We ran r²SCAN (Freysoldt) on the 4-fold vacancy in polar HfO2 (Δμ(O) = −4 eV) (remark: Fermi level 2 eV below the conduction edge) and found that its formation energy is 2.42 eV.